crystal  system  method  remark  shortest bond length between an Br atom of the adsorbate and an Ir atom of the surface [Å]  largest change in d(Br–H) from the free to the adsorbed molecule [Å]
HBr(ads) on clean Ir(111)  coverage 0.98 per nm², intact  r2SCAN+rVV10  at best metastable, as a reacted form is lower in r2SCAN+rVV10  2.65  0.017